DFT results

Within SCAN+rVV10, the Ir-Pd compound IrPd [#187] is found to have a mean atomic volume of 14 Å³ per atom. Within GAM, lutetium yttrium oxide (LuYO3) [#10] is found to have an average electronic part of the relative permittivity of 4.240 and a directionally averaged long-wavelength refractive index of 2.059. copper zinc nitride (Cu6Zn2N) [#225] was studied in r²SCAN+rVV10, where its formation energy equals 0.1 eV atom⁻¹. Within r²SCAN, Al2As2InN [#119] (+3% biaxial strain in the (001) plane, other dimensions held) is found to have an average nearest-neighbour interatomic distance of 2.306 Å, a shortest center-to-vertex distance in the In coordination polyhedron of 2.601 Å and a longest center-to-vertex distance in the In coordination polyhedron of 2.601 Å. Within spline MEAM (force field), hexagonal close-packed Ti (+1.5% biaxial strain in the (10-10) plane, other dimensions held) is found to have a strain energy of 5.917 meV atom⁻¹ and a mean in-plane stress (negative in compression) of 3.491 GPa. Within GGA-PBEsol, calcium lanthanum palladium arsenide (CaLaPd2As2) [#164] is found to have a density of electronic states g(E) within roughly 0.2 eV on either side of the Fermi level of 0.313 states/eV per atom, a G_Hill of 36.90 GPa, a VRH-averaged elastic modulus E of 96.87 GPa, a C11 of 180.0 GPa, a C12 of 105.7 GPa and a C13 of 43.55 GPa. potassium niobium sulfide (KNbS3) [#38] was studied in GGA-PBEsol, where its mean atomic volume equals 23 Å³ per atom. Within ωB97X, Ag2Rb2SeTe [#187] is found to have a calculated lowest direct bandgap of 4.772 eV.